r²SCAN+SOC run on Nb3V3IrAu (space group R3) finished: formation enthalpy = -0.29 eV atom⁻¹
SCAN+rVV10 run on cubic Rh₃Sn (space group Pm-3m) finished: formation enthalpy = -0.23 eV atom⁻¹
HSE06 run on orthorhombic ordered Hf₀.₇₅Ti₀.₂₅O₂ (space group Immm) finished: formation enthalpy = -3.48 eV atom⁻¹
HSE06 run on tetragonal TiVAs (space group P4/nmm) (remark: doubtful: it includes the strain energy of another functional's geometry) finished: formation enthalpy = -0.94 eV atom⁻¹
PET-OMat-S (machine-learned potential) run on orthorhombic NbSi₂C₃ (space group Imm2) finished: formation enthalpy = 0.09 eV atom⁻¹
PBEsol run on chalcopyrite magnesium silicon diphosphide finished: formation enthalpy = -0.42 eV atom⁻¹
PBEsol run on tetragonal CaRuBN (space group P4/nmm) finished: formation enthalpy = -0.72 eV atom⁻¹
HSE06 run on rhombohedral In₂CrAlO₆ (space group R3) finished: formation enthalpy = -2.14 eV atom⁻¹
PET-OMat-S (machine-learned potential) run on monoclinic MnAu₂Ag₆ (space group C2/m) finished: formation enthalpy = -0.02 eV atom⁻¹
PET-OMAD-S (machine-learned potential) run on hexagonal Zr₆Ga₂Al (space group P-62m) finished: formation enthalpy = -0.39 eV atom⁻¹
r²SCAN+D3(BJ) run on monoclinic ordered VSnS₂.₅Se₁.₅ (space group Cm) finished: formation enthalpy = -0.68 eV atom⁻¹
HSE06 run on Ti6CoRu7Al2 (space group C2) finished: formation enthalpy = -0.97 eV atom⁻¹
MACE-MPA-0 (machine-learned potential) run on monoclinic MnFe₃B₄ (space group Pc) finished: formation enthalpy = -0.42 eV atom⁻¹
BLYP run on tetragonal TaNb₅W₄Mo₂ (space group I4mm) (remark: doubtful: it includes the strain energy of another functional's geometry) finished: formation enthalpy = -0.05 eV atom⁻¹
TM run on monoclinic MoReS₄ (space group Pc), freestanding sheet, 1-layer (remark: doubtful: it includes the strain energy of another functional's geometry) finished: formation enthalpy = -0.65 eV atom⁻¹
TM run on Ru4Co3Ir5 (space group C2) (remark: doubtful: it includes the strain energy of another functional's geometry) finished: formation enthalpy = 0.04 eV atom⁻¹
optB88-vdW run on orthorhombic Pb₃CdSSe₃ (space group Imm2), freestanding sheet, 1-layer (remark: doubtful: it includes the strain energy of another functional's geometry) finished: formation enthalpy = -0.45 eV atom⁻¹
PET-OMAD-S (machine-learned potential) run on monoclinic La₂PtSn₂ (space group C2/m) finished: formation enthalpy = -1.02 eV atom⁻¹
N12 run on monoclinic ordered W₀.₆Mo₀.₄S₂ (space group Cm), freestanding sheet, 1-layer (remark: doubtful: it includes the strain energy of another functional's geometry) finished: formation enthalpy = -0.87 eV atom⁻¹
LDA run on NiAu3 (space group P4/mmm) (remark: doubtful: it includes the strain energy of another functional's geometry) finished: formation enthalpy = 0.03 eV atom⁻¹
LDA run on monoclinic NbVO₅ (space group P2₁/m) (remark: doubtful: it includes the strain energy of another functional's geometry) finished: formation enthalpy = -2.71 eV atom⁻¹
PBEsol+D3 run on spinel cadmium indium oxide (remark: doubtful: it includes the strain energy of another functional's geometry) finished: formation enthalpy = -1.58 eV atom⁻¹
PBEsol run on monoclinic SrPt₂As₂ (space group P2₁/c) finished: formation enthalpy = -0.79 eV atom⁻¹
rVV10 run on monoclinic ordered InAlTe₂.₅S₀.₅ (space group Cm) finished: formation enthalpy = -0.38 eV atom⁻¹